HSE06 with spin–orbit coupling run on Ga_Si at the a-Ti0.50(Si,Ge)0.50/Si0.5Ge0.5 interface (wide sample 3, layer 5, site 3, nearest neighbors: 1 Ge, 3 Si) finished: dopant segregation energy referenced to the bulk = -0.235 eV, change in electron Schottky barrier height = 0.407 eV
r2SCAN (VASP, relaxed) run on Si0.5Ge0.5/amorphous Ti0.50(Si,Ge)0.50 contact (sample 3) with Ge replaced by P at site 4 of layer 1 (nearest neighbours: 2 Ti, 4 Ge) finished: dopant segregation energy referenced to the bulk = -1.02 eV, change in electron Schottky barrier height = -0.0042 eV, added volume ΔV from the dopant = 0.0283 Å³
r2SCAN (VASP, relaxed) run on Ga for Si in plane 5 (site 1, with 4 Si as neighbours) at a contact of amorphous Ti0.50Si0.50 on Si, sample 7 finished: dopant segregation energy referenced to the bulk = -0.351 eV, change in electron Schottky barrier height = 0.864 eV, added volume ΔV from the dopant = 0.769 Å³
PET-MAD (a learned potential, unrelaxed) run on In-doped a-Ti0.33Si0.67/Si contact (sample 3, dopant on Si site 3 in plane 2, with 4 Si neighbors) finished: dopant segregation energy referenced to the bulk = -0.194 eV
r2SCAN (VASP, relaxed) run on Sb_Si at the a-Ti0.33(Si,Ge)0.67/Si0.5Ge0.5 contact (sample 4, plane 5, site 1, neighbours: 1 Ge, 3 Si) finished: dopant segregation energy referenced to the bulk = -0.159 eV, change in electron Schottky barrier height = -0.781 eV, added volume ΔV from the dopant = 9.18 Å³
r2SCAN (VASP, relaxed) run on Se for Si in plane 1 (site 1, with 1 Co and 3 Si as neighbours) at a contact of amorphous Co0.50Si0.50 on Si, sample 2 finished: dopant segregation energy referenced to the bulk = -1.49 eV, change in electron Schottky barrier height = -0.413 eV, added volume ΔV from the dopant = 6.20 Å³
PET-MAD (a learned potential, unrelaxed) run on substitutional Sn on Si site 10 (8 Ti and 1 Si neighbors) in the film of the amorphous Ti0.62Si0.38/Si contact (sample 3) finished: dopant segregation energy referenced to the bulk = -0.351 eV
r2SCAN (VASP, relaxed, spin orbit: False) run on Sn-doped a-Hf0.50Si0.50/Si contact (sample 4, dopant on Si site 1 in plane 3, with 4 Si neighbors) finished: dopant segregation energy referenced to the bulk = 0.00657 eV, change in electron Schottky barrier height = -0.0423 eV, added volume ΔV from the dopant = 6.70 Å³
r2SCAN (VASP, relaxed) run on P-doped a-Ti0.50Si0.50/Si contact (sample 17, dopant on Si site 1 in plane 5, with 4 Si neighbors) finished: dopant segregation energy referenced to the bulk = -0.312 eV, change in electron Schottky barrier height = -0.937 eV, added volume ΔV from the dopant = -1.19 Å³
PET-MAD (a learned potential, unrelaxed) run on Sn substituting for Ge in plane 2 at the interface of amorphous Ti0.33(Si,Ge)0.67 on Si0.5Ge0.5 (site 4, with 1 Ti, 3 Ge and 1 Si neighbors, sample 4) finished: dopant segregation energy referenced to the bulk = -0.021 eV
r2SCAN (VASP, relaxed, k points: 4) run on B-doped a-Ni0.50Si0.50/Si contact (sample 1, dopant on Si site 1 in plane 3, with 4 Si neighbors) finished: dopant segregation energy referenced to the bulk = -0.424 eV, change in electron Schottky barrier height = 0.428 eV, added volume ΔV from the dopant = -10.1 Å³
HSE06 with spin–orbit coupling run on substitutional Al on Si site 5 (7 Ti and 1 Si neighbors) in the film of the amorphous Ti0.50Si0.50/Si contact (sample 9) finished: dopant segregation energy referenced to the bulk = -0.744 eV, change in electron Schottky barrier height = 0.0279 eV
PET-MAD (a learned potential, unrelaxed) run on wide sample 6 of Si0.5Ge0.5 contacted by amorphous Ti0.50(Si,Ge)0.50 with B substituted for Si at site 3 of plane 3 (coordination: 4 Si) finished: dopant segregation energy referenced to the bulk = 0.0977 eV
r2SCAN (VASP, relaxed) run on As_i in the a-Ti0.50Si0.50 layer of a contact to Si (site 3, coordination 1 Ti + 6 Si, wide sample #2) finished: dopant segregation energy referenced to the bulk = -0.939 eV, change in electron Schottky barrier height = -0.00778 eV, added volume ΔV from the dopant = 20.8 Å³
PET-MAD (a learned potential, unrelaxed) run on P-doped a-Zr0.50Si0.50/Si contact (sample 3, dopant on Si site 1 in plane 1, with 4 Si neighbors) finished: dopant segregation energy referenced to the bulk = -0.264 eV
HSE06 with spin–orbit coupling run on substitutional Sb on Si site 2 (1 Ti and 4 Si neighbors) in layer 2 of the a-Ti0.50Si0.50/Si interface (sample 7) finished: dopant segregation energy referenced to the bulk = -0.86 eV, change in electron Schottky barrier height = -0.216 eV
r2SCAN (VASP, relaxed) run on S for Si in plane 1 (site 4, with 3 Ti, 1 Ge and 2 Si as neighbours) at a contact of amorphous Ti0.50(Si,Ge)0.50 on Si0.5Ge0.5, sample 21 finished: dopant segregation energy referenced to the bulk = -2.08 eV, change in electron Schottky barrier height = -0.0217 eV, added volume ΔV from the dopant = -1.93 Å³
r2SCAN (our DFT code, unrelaxed) run on S for Si in plane 1 (site 1, with 2 Ti and 3 Si as neighbours) at a contact of amorphous Ti0.33Si0.67 on Si, sample 1 finished: dopant segregation energy referenced to the bulk = -1.08 eV, change in electron Schottky barrier height = -0.254 eV
r2SCAN (VASP, relaxed) run on Sb-doped a-Ni0.50Si0.50/Si contact (sample 3, dopant on Si site 1 in plane 1, with 4 Si neighbors) finished: dopant segregation energy referenced to the bulk = -1.11 eV, change in electron Schottky barrier height = -0.302 eV, added volume ΔV from the dopant = 7.60 Å³
r2SCAN (VASP, relaxed) run on As for Ge in the film (site 5, with 3 Ti and 2 Si as neighbours) at a contact of amorphous Ti0.33(Si,Ge)0.67 on Si0.5Ge0.5, sample 3 finished: dopant segregation energy referenced to the bulk = -1.22 eV, change in electron Schottky barrier height = 0.0254 eV, added volume ΔV from the dopant = -2.81 Å³
HSE06 with spin–orbit coupling run on atom of boron neighbouring 2 Pt in a cavity of the amorphous Pt0.50Si0.50 overlayer contacting the Si substrate (site 1 of sample 3) finished: dopant segregation energy referenced to the bulk = 0.133 eV, change in electron Schottky barrier height = -0.038 eV
HSE06 with spin–orbit coupling run on B for Si in plane 5 (site 1, with 4 Si as neighbours) at a contact of amorphous Ti0.50Si0.50 on Si, sample 13 finished: dopant segregation energy referenced to the bulk = -0.606 eV, change in electron Schottky barrier height = 1.05 eV
r2SCAN (VASP, relaxed) run on substitutional Se on Si site 3 (2 Ti and 4 Si neighbors) in layer 1 of the a-Ti0.33Si0.67/Si interface (sample 2) finished: dopant segregation energy referenced to the bulk = -1.74 eV, change in electron Schottky barrier height = 0.0627 eV, added volume ΔV from the dopant = -9.99 Å³
r2SCAN (VASP, relaxed) run on As-doped a-Pt0.50Si0.50/Si contact (sample 3, dopant on Si site 1 in plane 5, with 4 Si neighbors) finished: dopant segregation energy referenced to the bulk = -0.603 eV, change in electron Schottky barrier height = -1.22 eV, added volume ΔV from the dopant = 2.75 Å³